Calculated properties

formula; symmetry; system; functional; surface energy [J/m²]; lab value
Ti5Si3B; P63/mcm; (10-11) surface, ending in half a plane of Ti2B over TiSi; DFT-r2SCAN; 2.42; -
SrLu2O4; Pnma; (100) surface, ending in half a plane of Sr over O; DFT-r2SCAN; 1.25; -
B2 RuGa; Pm-3m; (110) surface, ending in RuGa over RuGa; DFT-r2SCAN; 1.89; -
Y3CuO6; P-1, no. 2; (110) surface plane, top layer O, then O and Y; DFT-r2SCAN; 1.21; -
KH2PO2; C2/c; (001) surface, ending in H over O; DFT-r2SCAN; 0.15; -
sulfoapatite Ba10(PO4)6S; -; (01-11) surface plane, top layer O, then Ba, O, O, PO, Ba, O, Ba, O, P and BaO3; DFT-r2SCAN; 0.63; -
Y3Pd3InAl2; Amm2, no. 38; (010) surface plane, top layer a half-occupied layer of YPdIn, then Al; DFT-r2SCAN; 1.47; -
RbSb2; C2/m, no. 12; (20-1) surface plane, top layer Rb, then Sb; r²SCAN+rVV10; 0.31; -
Ti2ZnGa3; Cmmm, no. 65; (001) surface plane, top layer a half-occupied layer of ZnGa2, then Ti2Ga; DFT-r2SCAN; 1.86; -
Mg6Ge2Si; Immm; (013) surface, ending in 3 Mg over Ge2Si; DFT-r2SCAN; 0.66; -
Sc9Ga3O2; P-3m1, no. 164; (0001) surface plane, top layer Sc3Ga, then O; DFT-r2SCAN; 1.33; -
chalcopyrite ZnSnN2; I-42d, no. 122; (101) surface plane, top layer a half-occupied layer of N, then Zn, N and Sn; DFT-r2SCAN; 2.22; -
cubic PbF2; -; (111) surface plane, top layer F, then Pb; DFT-r2SCAN; 0.27; -
rock-salt YP; -; (110) surface plane, top layer a half-occupied layer of YP, then YP; DFT-r2SCAN; 1.27; -
Cu; -; (110) surface plane, top layer a half-occupied layer of Cu, then Cu; DFT-r2SCAN; 1.86; Cu (Fm-3m): mean surface energy = 1.65 J/m²
Rb2RuO4; Pnma, no. 62; (101) surface plane, top layer 2 O, then Rb; DFT-r2SCAN; 0.26; -